Simulation summary

With r2SCAN+rVV10//rev-vdW-DF2, we obtain for the reaction Ru(acac)3* + O* → Ru(CH3C(O)CHC(CH2)O)(acac)2* + OH* on Ru(10-15) (acac: acetylacetonate) (remark: the same calculation in rev-vdW-DF2 missed its lab check) an activation barrier from the separately adsorbed reactants of 1.06 eV. Calculations on the reaction MoBr2* + H* → MoBr* + HBr* on Mo(110) with rev-vdW-DF2 (remark: this method missed its lab check; probably too high; only an estimate, as no saddle converged; the top lies below the separated reactants or products) yield an activation barrier from the separately adsorbed reactants of 2.23 eV.